Q: What does r2SCAN ΔSCF on r2SCAN+rVV10 geometries give for a surface Mo atom (bonded to 10 Mo, and to O of the adsorbate; 0.1 Å above the adsorbate-free surface's top heavy atom) beside intact adsorbed BuOH on bare Mo(110) (coverage 0.89 per nm²) (remark: its lab check passed, but had no case like this)?
A: The Mo 3d5/2 binding energy (referenced to the Fermi level, calibrated to one measured line) is 227.92 eV, the ΔBE(Mo 3d5/2) vs. the substrate peak is 0.02 eV, the initial-state contribution to the substrate-referenced molybdenum 3d5/2 binding-energy shift is 0.16 eV and the final-state contribution to the Mo 3d5/2 core-level shift relative to the substrate peak is -0.14 eV.